First-principles data

optPBE-vdW predicts that a neutral S vacancy (3-fold site) in La<sub>4</sub>MnOS<sub>6</sub> (P6<sub>3</sub>mc) (24-atom cell, from the pure elements) (remark: not the ground state) has an E<sub>f</sub> of 4.2 eV.
DFT (LDA) predicts that a neutral Co vacancy in cattierite (CoS<sub>2</sub>) (24-atom cell, Co-rich) (remark: doubtful: it includes the strain energy of another functional's geometry) has an E<sub>f</sub> of 1.3 eV.
hybrid DFT (HSE06) predicts that a neutral In vacancy (site 1 of 2) in Mg-Ti-Cu-In compound MgTiCu<sub>4</sub>In<sub>2</sub> (P4/mmm) (32-atom cell, from the pure elements) (remark: doubtful: it includes the strain energy of another functional's geometry) has an E<sub>f</sub> of 1.9 eV.
DFT (r2SCAN) gives a neutral S-on-Se antisite in HfZr2S4Se2 (P-3m1) (36-atom cell, from the pure elements) (remark: doubtful: it includes the strain energy of another functional's geometry) an E<sub>f</sub> of -0.4 eV.
DFT-PBEsol gives neutral Rh on the Mg site (Rh_Mg) in MgHfRh4Zn2 (P4/mmm, tetragonal) (32-atom simulation cell, with respect to the elemental phases) an E<sub>f</sub> of 1.8 eV.
rev-vdW-DF2 predicts that a neutral Sn-on-Te antisite in SnTe2 (P-3m1) (27-atom cell, Te-rich) has an E<sub>f</sub> of 0.7 eV.
AM05 predicts that a neutral Ti-on-Ge antisite in titanium vanadium germanide TiVGe (I4/mmm) (30-atom cell, from the pure elements) (remark: doubtful: it includes the strain energy of another functional's geometry) has an E<sub>f</sub> of 3.4 eV.
optB88-vdW gives a neutral Al vacancy in Ca-Pd-Al compound Ca<sub>2</sub>PdAl<sub>3</sub> (R-3m) (24-atom cell, from the pure elements) an E<sub>f</sub> of 1.4 eV.
PET-OMat-S (machine-learned potential) gives a neutral S vacancy in TiPtSTe3 (P3m1) (24-atom cell, from the pure elements) (remark: doubtful: it includes the strain energy of another functional's geometry) an E<sub>f</sub> of 2.4 eV.
DFT (r2SCAN) predicts that a neutral Pt vacancy (site 1 of 5) in Mg-Pt-Bi compound Mg<sub>3</sub>Pt<sub>12</sub>Bi (P4/mmm) (32-atom cell, from the pure elements) has an E<sub>f</sub> of 2.1 eV.
hybrid DFT (HSE06) predicts that a neutral F vacancy (site 1 of 2) in francium potassium cadmium fluoride Fr<sub>2</sub>KCdF<sub>6</sub> (I4/m) (30-atom cell, from the pure elements) (remark: doubtful: it includes the strain energy of another functional's geometry) has an E<sub>f</sub> of -0.4 eV.
DFT (r2SCAN) gives a neutral O vacancy (site 2 of 2) in nickel bismuth oxide NiBi<sub>2</sub>O<sub>6</sub> (Pnnm) (36-atom cell, from the pure elements) an E<sub>f</sub> of 0.1 eV.